DFT results

Compound & Symmetry & Case & Method & Result \\
\hline
ordered In0.2Al0.8P0.2Sb0.8 & I-4 & (100)-oriented surface, film thickness 9.6 Å & HSEsol & VBM depth below vacuum 5.25 eV \\
ordered Cd0.375Zn0.625S0.5Se0.5 & P3m1 & neutral selenium on the sulfur site (site 1 of 4), supercell size: 48 atoms, reference: pure elements & DFT-r2SCAN & E_form 0.10 eV \\
BaY2Ag3 & P4/mmm & (110)-oriented surface, film thickness 10.5 Å & EV93 & density of states N(E) averaged over approximately EF ± 0.2 eV 0.906 states/eV per atom \\
CaCoNiSi2 & I-4m2 & (100)-oriented surface, film thickness 3.9 Å & DFT-PBEsol & surface energy per unit area 1.71 J m⁻² \\